{"formula": "L12 Fe3Pt", "sg": "Pm-3m", "case": "Nb substituting for Pt, 1 in 8", "xc": "rMS-RPBEl", "density of states N(E) averaged over approximately EF ± 0.4 eV [states/eV per atom]": 0.984, "spin polarisation in the vicinity of the Fermi level [%]": -52.54, "cell spin magnetic moment [μ_B]": 64.98, "maximum local spin moment [μ_B]": 2.728}